{"compound": "polar orthorhombic (Pca21) Hf0.5Zr0.5O2 with Sr on 6.25% of the cation sites and compensating vacancies on 3.12% of the O sites", "system": "(111) film at +2% biaxial strain, one quasi-random Hf15Zr15Sr2O62 cell, uniform polarization reversal with oxygen crossing the cation planes, through Pbcm", "method": "r2SCAN", "remark": "not checked against measurements", "ferroelectric switching barrier [meV per formula unit]": 153.9, "energy of the switched state referenced to the as-built state, dopants staying on the same sites [meV per formula unit]": 6.0, "ferroelectric polarization Ps along c, half of the total reversal 2P_s [μC/cm²]": 73.1}
{"compound": "polar orthorhombic (Pca21) Hf0.5Zr0.5O2 with C on 1.56% of the anion sites and compensating vacancies on 1.56% of the O sites", "system": "stress-free, one quasi-random Hf16Zr16CO62 cell, uniform polarization reversal through the tetragonal structure", "method": "LDA", "remark": "not checked against measurements", "ferroelectric switching barrier [meV per formula unit]": 28.7, "energy of the switched state referenced to the as-built state, dopants staying on the same sites [meV per formula unit]": -0.5, "ferroelectric polarization Ps along c, half of the total reversal 2P_s [μC/cm²]": 49.4}